{"formula": "TaNb5Ir2", "sg": "P-4m2", "xc": "r2SCAN meta-GGA", "avg. Bader charge (Ta) [e]": 0.73, "avg. Bader charge (Nb) [e]": 0.77, "avg. Bader charge (Ir) [e]": -2.28}
{"formula": "CuV2F12", "sg": "P-1", "xc": "r²SCAN+rVV10", "hole effective mass parallel to the layers [m_0]": 24, "hole DOS mass m_dh [m_0]": 13, "effective density of states in the valence band at 300 K [cm⁻³]": 1.2e+21, "separation of the two highest valence bands in the VBM spin channel [eV]": 0.86, "E_VBM − E_VBM(opposite spin) [eV]": 0.83}